ordered Hf0.5Zr0.5MoO4 (space group #10) / PBE / ⟨d⟩ from the Mo site to its 5 NNs 2.157 Å